Relaxed structures from a DFT study of S substituting for W at the coincidence interface of tetragonal WSi2(110) with Ti-terminated TiN(111)

They can include metastable forms and reference structures, such as a clean host or a free molecule. Learned potentials proposed many of the starting structures, and made any amorphous part.

A slab (N27SSi48Ti36W23, net moment 4.9 μB), relaxed in r2SCAN with the first 30 atoms held:
135
Lattice="9.0291 0 0 4.4596 7.8509 0 0 0 33.88" pbc="T T F"
N 1.391 0.818 12.52
N 4.408 0.818 12.522
N 7.414 0.821 12.527
N 2.881 3.44 12.522
N 5.901 3.442 12.517
N 8.901 3.417 12.461
N 4.369 6.053 12.527
N 7.361 6.063 12.461
N 10.404 6.063 12.454
Ti 8.886 5.18 13.422
Ti 10.402 2.576 13.632
Ti 7.371 7.783 13.632
Ti 4.413 2.576 13.725
Ti 7.414 2.59 13.675
Ti 5.907 5.179 13.675
Ti 11.871 5.183 13.668
Ti 10.363 7.774 13.668
Ti 13.374 7.792 13.751
Si 8.937 2.497 15.885
Si 11.16 3.834 15.91
Si 6.61 3.855 15.916
Si 6.579 6.549 15.885
Si 11.193 6.523 15.89
Si 8.839 7.822 15.91
W 6.65 1.259 16.034
W 4.373 5.172 16.034
W 8.887 5.18 15.976
W 2.151 1.26 16.056
Si 4.372 2.553 16.194
Si 13.402 7.808 16.215
S 8.913 3.438 4.778
Ti 4.398 2.567 6.508
Ti 7.424 2.577 6.488
Ti 10.403 2.579 6.488
Ti 5.855 5.201 6.509
Ti 8.896 5.162 6.487
Ti 11.935 5.199 6.51
Ti 7.374 7.806 6.508
Ti 10.379 7.807 6.507
Ti 13.392 7.77 6.508
N 2.917 1.684 7.613
N 5.89 1.684 7.613
N 8.918 1.687 7.596
N 4.385 4.307 7.621
N 7.389 4.313 7.594
N 10.41 4.313 7.594
N 5.873 6.932 7.618
N 11.89 6.933 7.619
N 8.881 6.952 7.607
Ti 1.4 0.825 8.819
Ti 4.409 0.823 8.818
Ti 7.416 0.826 8.825
Ti 2.883 3.435 8.818
Ti 5.896 3.434 8.818
Ti 8.904 3.435 8.797
Ti 4.373 6.055 8.836
Ti 7.383 6.057 8.8
Ti 10.388 6.056 8.8
N 8.891 5.183 10.042
N 4.398 2.568 10.085
N 7.402 2.555 10.062
N 10.417 2.555 10.063
N 5.875 5.185 10.065
N 11.91 5.186 10.066
N 7.36 7.806 10.065
N 10.388 7.807 10.066
N 13.387 7.803 10.073
Ti 2.905 1.699 11.334
Ti 5.899 1.695 11.348
Ti 8.918 1.697 11.31
Ti 4.381 4.304 11.346
Ti 7.373 4.299 11.266
Ti 10.42 4.304 11.267
Ti 5.873 6.928 11.311
Ti 8.883 6.947 11.27
Ti 11.88 6.922 11.314
Si 5.533 0.597 18.247
Si 7.779 1.912 18.246
Si 3.245 4.527 18.247
Si 7.77 4.53 18.204
Si 5.498 5.831 18.246
Si 10.004 5.83 18.205
Si 1.036 0.61 18.314
Si 3.251 1.9 18.304
W 5.529 3.225 18.28
W 10.026 3.22 18.25
W 7.745 7.139 18.25
W 12.243 7.134 18.28
W 6.66 1.248 20.526
W 2.143 1.255 20.547
Si 4.403 2.571 20.547
Si 8.909 2.574 20.523
Si 6.636 3.87 20.542
Si 11.14 3.87 20.52
W 4.368 5.186 20.526
W 8.885 5.179 20.528
Si 6.632 6.487 20.523
Si 11.133 6.487 20.543
Si 8.861 7.787 20.52
Si 13.371 7.79 20.546
Si 1.026 0.605 22.807
Si 5.533 0.609 22.796
Si 3.273 1.912 22.833
Si 7.771 1.912 22.797
W 5.515 3.218 22.777
W 10.028 3.216 22.794
Si 3.256 4.522 22.796
Si 7.759 4.524 22.823
Si 5.494 5.824 22.797
Si 9.996 5.826 22.799
W 7.743 7.143 22.794
W 12.256 7.141 22.816
W 6.65 1.264 25.046
W 4.377 5.169 25.046
W 2.162 1.266 25.066
Si 8.912 2.566 25.073
Si 11.143 3.868 25.073
W 8.865 5.167 25.064
Si 6.626 6.494 25.073
Si 11.136 6.489 25.095
Si 8.86 7.79 25.073
Si 13.378 7.794 25.096
Si 4.436 2.59 25.157
Si 6.593 3.845 25.155
W 10.028 3.217 27.213
W 7.743 7.142 27.213
W 12.257 7.142 27.219
Si 5.575 0.577 27.305
Si 7.778 1.86 27.305
Si 3.248 4.574 27.305
Si 5.452 5.856 27.305
Si 1.063 0.626 27.401
Si 3.232 1.888 27.363
Si 7.796 4.545 27.362
Si 9.964 5.807 27.4
